[optB88-vdW//r2SCAN+rVV10] Ge(100)-(2×1):H with one H per dimer atom, reaction BuSH → SBu* + H* (by S-H scission; BuSH = butanethiol), 1.28 nm² supercell (remark: not checked against measurements): E(adsorbed products) − E(separated reactants) = -0.55 eV
[PBE0-D3(BJ)/SMD//B3LYP-D4 with no outer waters and a literature proton hydration energy] the aqueous half-reaction [IrCl4(H2O)2] + e⁻ ⇌ [IrCl4(H2O)2]⁻ (remark: the same calculation in ωB97M-V/SMD missed its lab check; the method's mean absolute error on like measurements is 0.38 V): standard electrode potential relative to the standard hydrogen electrode (SHE) = 1.24 V